We ran PBEsol on NaCl-type RbBr and found that its E_form is -1.87 eV atom⁻¹. Measurements on it find a formation enthalpy of -394.59 kJ/mol (298 K).
We ran PBEsol on a strontium atom occupying a potassium lattice site (Sr_{K}) in KBi2 in I41/amd (25% Sr-doped, under +3.6% (001) epitaxial strain) and found that its cell length a is 6.922 Å.
We ran r2SCAN+rVV10 on a sheet of BiSbTe3 in R3m (thickness 1 layer) (remark: doubtful) and found that its ionization potential (IP) is 5.29 eV.
We ran r2SCAN on a neutral molybdenum-site vacancy (V_{Mo}) in MoReS2Te2 in Imm2 (periodic cell with 24 atoms) and found that its average outward displacement of the defect's nearest neighbors is -0.077 Å and its largest displacement magnitude among host-lattice atoms is 0.270 Å.
When the (110) surface of InLiO in P4/mmm (8.6 Å film) is calculated with PBEsol, the density of states within about 0.2 eV of the Fermi energy is 0.167 states/eV per atom.
When a neutral zirconium-site vacancy (V_{Zr}) in ZrN in P63/mmc ((0001) biaxial strain ε = +0.8%, 36-atom cell, Zr-rich limit) is calculated with PBEsol, the formation energy E_f is 4.72 eV.
We ran PBEsol on A-type Ce2O3 (0001) (11.9 Å thin film) and found that its surface formation energy is 0.82 J m-2.
When CoNi2PdGe2Si2 in Pm is calculated with PBE, the mean atomic volume is 13.6 A^3/atom.
When Sc8Te in P-62m is calculated with PBE, the density of states within about 0.4 eV of the Fermi energy is 1.203 states/eV per atom.
When the (001) surface of ZrGaH3 in Cmcm (5.5 Å film) is calculated with LDA (remark: doubtful: it includes the strain energy of another functional's geometry), the surface formation energy is 0.91 J m-2.
We ran revPBE on Ga2Al3P4As in Cm (remark: doubtful) and found that its conduction-band effective mass is 0.34 mₑ.
When FeWCoNi in Cmme is calculated with LAK, the calculated energy band gap is 0.00 eV.